Relaxed structures from a DFT study of the etch step (*Ge)(*Si)GeF2 + H(g) → (*Ge)GeHF2 + *Si• (H• breaking the Ge-Si back bond, from the Ge side; once the site has reacted with 1 F2) on Si0.5Ge0.5(100)-(2×1), with one F on each dimer atom

They can include metastable forms, forms that only their symmetry keeps from distorting, and reference structures, such as a clean host or a free molecule. Many lattices were held, and may come from another functional. Learned potentials proposed many of the starting structures, and made any amorphous part.

A slab (10 F, 28 Ge, 17 H and 28 Si atoms, net moment 1 μB), relaxed in r2SCAN+rVV10 with the first 32 atoms held:
83
Lattice="11.0667 0 0 0 11.0667 0 0 0 25" pbc="T T F"
H 3.598 0.842 6.015
H 9.121 0.841 6.005
H 4.704 1.916 6.021
H 10.257 1.954 6.036
H 0.807 3.582 6.037
H 6.372 3.599 6.016
H 1.93 4.685 6.029
H 7.483 4.721 6.046
H 9.133 6.326 6.044
H 3.584 6.371 6
H 4.724 7.489 6.036
H 10.237 7.505 6.044
H 0.831 9.102 6.049
H 6.342 9.119 6.042
H 1.928 10.234 6.016
H 7.467 10.225 6.018
Ge 2.767 0 6.959
Ge 8.3 0 6.959
Si 0 2.767 6.959
Ge 5.533 2.767 6.959
Ge 2.767 5.533 6.959
Si 8.3 5.533 6.959
Si 0 8.3 6.959
Si 5.533 8.3 6.959
Si 1.383 1.383 8.343
Ge 6.917 1.383 8.343
Si 4.15 4.15 8.343
Ge 9.683 4.15 8.343
Si 1.383 6.917 8.343
Si 6.917 6.917 8.343
Ge 4.15 9.683 8.343
Ge 9.683 9.683 8.343
Si 2.728 2.806 9.662
Si 0.048 5.531 9.711
Ge 5.537 5.526 9.735
Ge 2.752 8.275 9.747
Si 8.272 8.292 9.694
Si 5.539 11.054 9.718
Ge 11.062 0.043 9.764
Ge 8.323 2.749 9.793
Ge 4.119 1.407 11.003
Ge 9.693 6.923 11.047
Si 1.37 4.13 11.098
Si 6.939 4.167 11.097
Ge 6.891 9.649 11.141
Si 1.41 9.713 11.067
Si 9.707 1.399 11.221
Ge 4.151 6.906 11.224
Si 2.76 0.008 12.37
Ge 5.53 2.783 12.426
Si 8.288 5.55 12.406
Si 0.043 2.782 12.532
Ge 0.049 8.366 12.465
Ge 2.743 5.446 12.616
Si 5.532 8.295 12.621
Ge 8.311 11.044 12.595
Si 1.431 1.333 13.793
Si 4.091 9.761 13.79
Ge 9.638 4.174 13.865
Si 6.936 6.835 13.861
Si 9.722 9.639 13.923
Ge 6.82 1.364 13.958
Ge 4.207 4.093 14.033
Ge 1.261 6.865 13.956
H 3.021 9.046 14.541
Si 4.979 0.39 15.138
Ge 3.255 2.142 15.144
Ge 7.729 3.301 15.134
Ge 8.767 7.769 15.091
Si 0.059 11.054 15.141
Si 6.045 5.099 15.176
Si 10.467 5.997 15.168
F 4.345 7.168 15.442
F 10.228 0.958 16.027
F 0.981 10.195 16.123
F 2.781 5.257 16.248
Ge 2.736 7.038 16.276
F 5.338 10.999 16.625
F 5.855 5.398 16.73
F 10.845 5.645 16.679
F 8.293 8.224 16.714
F 2.721 2.379 16.789
F 8.183 2.96 16.786

A slab (10 F, 28 Ge, 17 H and 28 Si atoms, net moment 1 μB), relaxed in r2SCAN+rVV10 with the first 32 atoms held:
83
Lattice="11.0667 0 0 0 11.0667 0 0 0 25" pbc="T T F"
H 3.598 0.842 6.015
H 9.121 0.841 6.005
H 4.704 1.916 6.021
H 10.257 1.954 6.036
H 0.807 3.582 6.037
H 6.372 3.599 6.016
H 1.93 4.685 6.029
H 7.483 4.721 6.046
H 9.133 6.326 6.044
H 3.584 6.371 6
H 4.724 7.489 6.036
H 10.237 7.505 6.044
H 0.831 9.102 6.049
H 6.342 9.119 6.042
H 1.928 10.234 6.016
H 7.467 10.225 6.018
Ge 2.767 0 6.959
Ge 8.3 0 6.959
Si 0 2.767 6.959
Ge 5.533 2.767 6.959
Ge 2.767 5.533 6.959
Si 8.3 5.533 6.959
Si 0 8.3 6.959
Si 5.533 8.3 6.959
Si 1.383 1.383 8.343
Ge 6.917 1.383 8.343
Si 4.15 4.15 8.343
Ge 9.683 4.15 8.343
Si 1.383 6.917 8.343
Si 6.917 6.917 8.343
Ge 4.15 9.683 8.343
Ge 9.683 9.683 8.343
Si 2.725 2.808 9.668
Si 0.048 5.529 9.712
Ge 5.539 5.521 9.729
Ge 2.753 8.273 9.746
Si 8.29 8.284 9.688
Si 5.53 11.056 9.719
Ge 11.057 0.046 9.763
Ge 8.325 2.746 9.793
Ge 4.097 1.392 11.019
Si 1.364 4.129 11.106
Si 6.935 4.16 11.092
Ge 9.706 6.921 11.062
Si 1.405 9.714 11.06
Ge 6.907 9.651 11.11
Si 9.704 1.396 11.227
Ge 4.159 6.905 11.218
Ge 5.533 2.764 12.42
Si 8.284 5.543 12.399
Si 2.736 11.044 12.405
Si 0.044 2.769 12.541
Ge 0.042 8.399 12.473
Ge 2.732 5.456 12.605
Si 5.563 8.297 12.584
Ge 8.291 11.045 12.591
Si 4.179 9.791 13.722
Si 1.41 1.308 13.833
Si 6.934 6.832 13.849
Ge 9.628 4.169 13.859
Si 9.694 9.641 13.934
Ge 6.813 1.366 13.978
Ge 4.201 4.081 13.998
Ge 1.287 6.905 13.962
Si 4.979 0.367 15.148
Ge 3.257 2.131 15.136
Ge 7.728 3.312 15.129
Si 6.036 5.088 15.145
Si 10.487 5.981 15.129
Ge 8.769 7.746 15.089
Si 10.929 0.13 15.164
F 4.285 7.275 15.43
F 9.886 1.254 15.627
Ge 2.617 7.64 15.881
F 2.746 9.351 16.194
F 0.448 10.58 16.498
F 10.892 5.627 16.637
F 5.362 10.982 16.626
F 5.774 5.42 16.682
F 8.315 8.169 16.727
F 2.74 2.539 16.76
F 8.139 3.053 16.808
H 2.417 6.983 17.244

A slab (10 F, 28 Ge, 17 H and 28 Si atoms, net moment 1 μB), relaxed in r2SCAN+rVV10 with the first 32 atoms held:
83
Lattice="11.0667 0 0 0 11.0667 0 0 0 25" pbc="T T F"
H 3.598 0.842 6.015
H 9.121 0.841 6.005
H 4.704 1.916 6.021
H 10.257 1.954 6.036
H 0.807 3.582 6.037
H 6.372 3.599 6.016
H 1.93 4.685 6.029
H 7.483 4.721 6.046
H 9.133 6.326 6.044
H 3.584 6.371 6
H 4.724 7.489 6.036
H 10.237 7.505 6.044
H 0.831 9.102 6.049
H 6.342 9.119 6.042
H 1.928 10.234 6.016
H 7.467 10.225 6.018
Ge 2.767 0 6.959
Ge 8.3 0 6.959
Si 0 2.767 6.959
Ge 5.533 2.767 6.959
Ge 2.767 5.533 6.959
Si 8.3 5.533 6.959
Si 0 8.3 6.959
Si 5.533 8.3 6.959
Si 1.383 1.383 8.343
Ge 6.917 1.383 8.343
Si 4.15 4.15 8.343
Ge 9.683 4.15 8.343
Si 1.383 6.917 8.343
Si 6.917 6.917 8.343
Ge 4.15 9.683 8.343
Ge 9.683 9.683 8.343
Si 2.728 2.806 9.669
Si 0.05 5.531 9.709
Ge 5.532 5.526 9.727
Ge 2.751 8.275 9.747
Si 8.285 8.287 9.693
Si 5.538 11.055 9.722
Ge 11.06 0.041 9.763
Ge 8.321 2.745 9.791
Ge 4.108 1.392 11.019
Si 1.374 4.141 11.101
Si 6.922 4.157 11.084
Ge 9.704 6.922 11.057
Si 1.397 9.704 11.067
Ge 6.913 9.658 11.131
Si 9.701 1.392 11.219
Ge 4.152 6.905 11.222
Ge 5.521 2.781 12.433
Si 8.269 5.543 12.376
Si 2.74 11.043 12.395
Si 0.032 2.786 12.509
Ge 0.033 8.381 12.483
Ge 2.725 5.47 12.623
Si 5.549 8.299 12.601
Ge 8.312 11.044 12.618
Si 1.42 1.355 13.78
Ge 9.627 4.185 13.824
Si 6.958 6.847 13.846
Si 4.141 9.775 13.762
Ge 6.81 1.368 13.971
Ge 4.207 4.118 14.027
Ge 1.302 6.924 13.989
Si 9.719 9.641 13.964
Si 4.96 0.392 15.143
Ge 3.248 2.163 15.129
Ge 7.754 3.304 15.121
Ge 8.797 7.734 15.119
Si 0.109 11.043 15.142
Si 6.071 5.101 15.154
Si 10.505 5.947 15.154
Ge 2.461 7.571 16.037
F 1.151 10.163 15.985
F 10.347 0.871 16.159
F 3.153 5.975 16.291
H 3.542 8.564 16.455
F 10.807 5.407 16.619
F 5.316 11.003 16.631
F 5.86 5.534 16.67
F 8.259 8.169 16.725
F 2.7 2.457 16.762
F 8.214 2.989 16.775
F 1.191 7.663 17.213
